Computed values

Formula, Space group, Theory, Result
Ni3GeS4, #5, DFT-r2SCAN, formation energy -0.4 eV per atom
Sr2Ag3RuO6 (strontium silver ruthenium oxide), #12, DFT-r2SCAN, gap slope with pressure -9.4 meV/GPa; calculated gap slope with log volume 0.82 eV; calculated least direct gap slope with log volume 0.82 eV; log moment slope with log volume 0.17; hydrostatic bulk modulus 87.0 GPa